First-principles data

Compound, System, Method, Remark, Ionization energy [eV]
Zr2SSe3, sheet, r2SCAN, -, 6.1
As2Se3, sheet, HSE06@PBE, -, 5.4
WMoS3Se, "sheet, -2% uniaxial strain in its plane, at right angles to a shortest lattice vector", mTASK, doubtful, 5.8
InCl3, sheet, r2SCAN, -, 8.6
AlSe, sheet, LDA, -, 6.1
Hf2SSe3, sheet, HSE03, -, 6.1
Ge2Bi2Se5, "sheet, -0.5% biaxial strain in its plane", PBEsol, -, 5.4
InSe, sheet, LDA, -, 6.2